- amorphous In-Ga-Zn oxide (In:Ga:Zn = 1:3:6), Zn atom (bonded to 3 O; to 4 O without the defect; 1.77 Å from the defect) at an O vacancy (charge 0; the missing O was bonded to 4 Zn; nearest metals Zn at 1.6 Å, Zn at 1.8 Å, Zn at 1.8 Å, Zn at 2.9 Å and Zn at 3.1 Å): LAK on r2SCAN geometries (remark: such values missed their lab check; a learned potential made the glass) quadrupole coupling C_Q of ⁶⁷Zn 23.2 MHz
- β-Si3N4, Bi_{Si} center, charge 0, spin 1/2, about Cs symmetry, nucleus: Bi with 4 N at 2.09 to 2.11 Å, part of the defect, 2.11 Å from the atom with the most spin: DD-PBE0 on HSE06 geometries (remark: this charge is never the stable one) net spin on the atom (in its Voronoi cell) 0.208 electrons
- Si vacancy near the interface of nitrided SiO2 on Si0.75Ge0.25(110) strained to Si, 8.5 Å deep in Si0.75Ge0.25 from interface 1, site coordinated by 3 Ge and 1 Si: DFT-HSE06 (remark: one site in one model) net spin moment (charge state -3) 1 μB, shortest distance across the vacancy, Si-Ge (charge state -3) 3.11 Å, largest Hirshfeld spin of one atom, on Si (charge state -3) 0.30 μB
- amorphous gallium zinc oxide with an atomic Ga:Zn ratio of 5:1, Ga atom (bonded to 5 O; 3.68 Å from the defect) at interstitial H (charge -1; as a hydroxyl; nearest metals Zn at 2.5 Å, Ga at 2.5 Å, Ga at 2.5 Å, Ga at 2.6 Å and Ga at 2.8 Å): LAK on r2SCAN geometries (remark: such values missed their lab check; a learned potential made the glass; metals trap two of the electrons; includes a lasting rearrangement of the glass) quadrupole coupling C_Q of ⁷¹Ga -16.2 MHz